Simulation summary

Within DFT (r2SCAN), K<sub>3</sub>Pu(PO<sub>4</sub>)<sub>2</sub> [P2<sub>1</sub>/m] is found to have a magnetisation μ<sub>0M</sub> of 0.29 T. Within r2SCAN+U+rVV10, MgCo(OH)<sub>2</sub>Cl<sub>2</sub> [P3m1] is found to have a magnetisation μ<sub>0M</sub> of 0.35 T.